{"compound": "HBr* dissociation to Br* and H* on the Si-terminated (112) surface of tetragonal WSi2", "method": "optB88-vdW//rev-vdW-DF2", "remark": "not checked against measurements", "energy change of the surface reaction, each species adsorbed on its own [eV]": -1.90}
{"compound": "conversion of adsorbed H2O and adsorbed chlorine into adsorbed HCl and adsorbed OH on Ir(111)", "method": "rev-vdW-DF2", "remark": "not checked against measurements", "energy change of the surface reaction, each species adsorbed on its own [eV]": 1.40}
{"compound": "the reaction SiHCl2* → SiHCl* + Cl* on Si-terminated HfSi(210) (axes b < c < a)", "method": "rev-vdW-DF2", "remark": "not checked against measurements", "energy change of the surface reaction, each species adsorbed on its own [eV]": -0.30}
{"compound": "the reaction cyclo[C(CH2)CCCCHCH]* + O* → cyclo[C(CH)CCCCHCH]* + OH* on Ru(10-15)", "method": "optB88-vdW//rev-vdW-DF2", "remark": "not checked against measurements", "energy change of the surface reaction, each species adsorbed on its own [eV]": 0.54}
{"compound": "amorphous Si3N4 with 4.3 NH2 and 4.3 NH per 100 Å² of surface", "system": "reaction Mo(CO)6 → MoC6O6(NH2)* (in which the surface's Si-N bond parts, with what it took from the surface in brackets) at a full inhibitor layer of HCOOH (bound by HCOOH + NH2* → CHO2* + NH3; 4.3 per nm²), less one molecule per cell,, surface cell area 1.16 nm²", "method": "r2SCAN+rVV10", "remark": "not checked against measurements; its edge-sharing tetrahedra may be unusually reactive; one patch of a glass that a learned potential made; the slab has a lower form", "final-state energy with products adsorbed, relative to reactants at infinite separation [eV]": -0.80}
{"compound": "amorphous TiO2 with 4.1×10¹⁴ OH/cm²", "system": "reaction O-H* + MoCl5 → O-MoCl4* + HCl, surface cell area 1.46 nm²", "method": "optB88-vdW//r2SCAN+rVV10", "remark": "not checked against measurements; one patch of a glass that a learned potential made", "final-state energy with products adsorbed, relative to reactants at infinite separation [eV]": -1.73, "net reaction energy with reactants and products at infinite separation [eV]": -1.32, "by-product desorption energy [eV]": 0.41}
{"compound": "Cu(111) (clean surface)", "system": "reaction Hf(OtBu)4 → Hf(OtBu)3* + OtBu* (Hf(OtBu)4 = tetrakis(tert-butoxo)hafnium) at a full inhibitor layer of acetylacetone (enol) (bound by Hacac → C5H7O2* + ½ H2; 2.7 per nm²), surface cell area 1.48 nm²", "method": "rev-vdW-DF2//r2SCAN+rVV10", "remark": "not checked against measurements; the inhibitors move aside, over an unknown barrier", "final-state energy with products adsorbed, relative to reactants at infinite separation [eV]": 0.15}
{"compound": "reaction COOH* → CO* + OH* on Si-terminated IrSi(011) (axes b < a < c)", "method": "RPBE//rev-vdW-DF2", "remark": "not checked against measurements", "energy change of the surface reaction, each species adsorbed on its own [eV]": -0.92}